First-principles data

## gaseous BiBr2, name: bismuth dibromide
ωB97X-D3(BJ) results
net Hirshfeld charge on the Bi atom: 0.38 e
Hirshfeld charge per Br atom: -0.19 e
Bi Hirshfeld spin population: 0.85
Hirshfeld spin population on each Br atom: 0.08

## gaseous Bi(SH)⁺, doublet, cation of: (sulfanyl)bismuth
ωB97X-D3(BJ) results
net Hirshfeld charge on the Bi atom: 0.83 e
Hirshfeld charge on the SH ligand: 0.17 e
Bi Hirshfeld spin population: 0.95
Hirshfeld spin population on the sulfanyl ligand: 0.04

## gaseous Bi(OMe)2⁺, singlet, cation of: dimethoxobismuth
ωB97X-D3(BJ) results
net Hirshfeld charge on the Bi atom: 1.08 e
Hirshfeld q(OMe) per ligand: -0.04 e

## gaseous BiI2⁻, triplet, anion of: bismuth diiodide
ωB97X-D3(BJ) results
net Hirshfeld charge on the Bi atom: 0.01 e
Hirshfeld charge per I atom: -0.51 e
Bi Hirshfeld spin population: 1.75
Hirshfeld spin population on each I atom: 0.12

## gaseous Bi(NH2)⁺, doublet, cation of: amidobismuth
ωB97X-D3(BJ) results
net Hirshfeld charge on the Bi atom: 0.91 e
Hirshfeld group charge q(NH2) of the amido ligand: 0.09 e
Bi Hirshfeld spin population: 0.98
Hirshfeld spin population on the NH2 ligand: 0.02